First-principles data

PdTe in R3m, substitutional bismuth on the tellurium site, 16.7% Bi-doped / LDA / mean density of states in a window of roughly ±0.4 eV centred on E$_{F}$ 0.411 states/eV per atom
Ti$_{6}$Pt$_{7}$Al$_{16}$ in Fm$\bar{3}$m, substitutional nickel on the platinum site (site 1 of 2), 1 out of 7 / PBEsol / mean density of states in a window of roughly ±0.4 eV centred on E$_{F}$ 0.365 states/eV per atom
TiTaWRu in P4mm / PBEsol / mean density of states in a window of roughly ±0.4 eV centred on E$_{F}$ 0.570 states/eV per atom
HfZr$_{3}$S$_{6}$ in C2/m, substitutional selenium on the sulfur site (site 2 of 2), 1 out of 18 / PBEsol (remark: doubtful: the cells may differ in a second way, such as a distortion that only some of them made, so their differences needn't come from the stated change) / mean density of states in a window of roughly ±0.4 eV centred on E$_{F}$ 0.352 states/eV per atom
TiRhCoIn in I$\bar{4}$m2, neutral rhodium antisite on the titanium site, 32-atom host supercell / PBEsol / mean density of states in a window of roughly ±0.4 eV centred on E$_{F}$ 0.679 states/eV per atom / net spin magnetization integrated over the cell 0.000 μB / max. atomic spin moment m$_{s}$ 1.131 μB
Zr$_{3}$Ti$_{5}$Si$_{8}$ in Pm / r2SCAN / mean density of states in a window of roughly ±0.4 eV centred on E$_{F}$ 0.351 states/eV per atom
GeSiC3 in Cm, neutral C vacancy (site 3 of 6), 30-atom cell / HSE06 / mean density of states in a window of roughly ±0.4 eV centred on E$_{F}$ 0.087 states/eV per atom
TaSiC2 in Cm, Ge substituting for C (site 5 of 8), 1 in 24 / r2SCAN+SOC / mean density of states in a window of roughly ±0.4 eV centred on E$_{F}$ 0.322 states/eV per atom
awaruite (Ni$_{3}$Fe), substitutional niobium on the iron site, 1 out of 8 / PBEsol / mean density of states in a window of roughly ±0.4 eV centred on E$_{F}$ 0.863 states/eV per atom / spin polarisation near the Fermi level -49.21 % / net spin magnetization integrated over the cell 33.09 μB / max. atomic spin moment m$_{s}$ 2.953 μB
Ti5In in P-62m / r2SCAN+SOC / mean density of states in a window of roughly ±0.4 eV centred on E$_{F}$ 1.038 states/eV per atom
Hf$_{3}$VC$_{4}$ in Pm$\bar{3}$m / r2SCAN+SOC / mean density of states in a window of roughly ±0.4 eV centred on E$_{F}$ 0.334 states/eV per atom
Fe3GaSi2 in P6/mmm / v2-sregTM / mean density of states in a window of roughly ±0.4 eV centred on E$_{F}$ 0.486 states/eV per atom / spin polarisation near the Fermi level -49.87 % / max. atomic spin moment m$_{s}$ 1.546 μB
Mg2Pt5Cu in I4/mmm / r2SCAN / mean density of states in a window of roughly ±0.4 eV centred on E$_{F}$ 0.562 states/eV per atom
Ta$_{3}$Ru in Pm$\bar{3}$n, substitutional zirconium on the tantalum site, 1 out of 24 / PBEsol / mean density of states in a window of roughly ±0.4 eV centred on E$_{F}$ 0.645 states/eV per atom
Ca$_{2}$MgRuO$_{6}$ in C2/m, substitutional strontium on the magnesium site, 1 out of 4 / HSE06 / mean density of states in a window of roughly ±0.4 eV centred on E$_{F}$ 0.031 states/eV per atom / spin polarisation near the Fermi level 97.04 % / net spin magnetization integrated over the cell 8 μB / max. atomic spin moment m$_{s}$ 1.206 μB
CaCu2Ge in P63/mmc / rev-vdW-DF2 / mean density of states in a window of roughly ±0.4 eV centred on E$_{F}$ 0.369 states/eV per atom
HfTi$_{3}$C$_{2}$As$_{2}$ in P3m1 / PBEsol / mean density of states in a window of roughly ±0.4 eV centred on E$_{F}$ 0.537 states/eV per atom
Zr$_{3}$W$_{2}$ in Fmmm / HSE06 / mean density of states in a window of roughly ±0.4 eV centred on E$_{F}$ 1.074 states/eV per atom
RbYbO2 in R-3m, N substituting for O, 1 in 14 / PBEsol / mean density of states in a window of roughly ±0.4 eV centred on E$_{F}$ 2.592 states/eV per atom
Ba$_{5}$Ga$_{2}$Sb in Fmmm, neutral vacancy on the barium sublattice (site 1 of 3), 32-atom host supercell / r2SCAN+SOC / mean density of states in a window of roughly ±0.4 eV centred on E$_{F}$ 0.873 states/eV per atom
Hf$_{5}$Se$_{8}$ in C2/m / r2SCAN / mean density of states in a window of roughly ±0.4 eV centred on E$_{F}$ 0.378 states/eV per atom
FeSn2 in I4/mcm, Rh substituting for Sn, 1 in 16 / PBEsol (remark: not the ground state) / mean density of states in a window of roughly ±0.4 eV centred on E$_{F}$ 0.707 states/eV per atom / spin polarisation near the Fermi level -33.03 % / net spin magnetization integrated over the cell 11.59 μB / max. atomic spin moment m$_{s}$ 1.603 μB
τ-Co$_{23}$B$_{6}$ / PBEsol / mean density of states in a window of roughly ±0.4 eV centred on E$_{F}$ 1.087 states/eV per atom / spin polarisation near the Fermi level -51.68 % / max. atomic spin moment m$_{s}$ 1.965 μB
VSi$_{2}$ in P3$_{2}$12, substitutional cobalt on the silicon site, 1 out of 18 / PBEsol / mean density of states in a window of roughly ±0.4 eV centred on E$_{F}$ 0.565 states/eV per atom